We ran r2SCAN+rVV10 on NaRbO in No. 129 and found that its formation energy per atom is -1.27 eV atom⁻¹.
When lithium magnesium orthophosphate (LiMgPO<sub>4</sub>) in No. 62 is calculated with r2SCAN meta-GGA, the calculated smallest direct gap is 6.48 eV.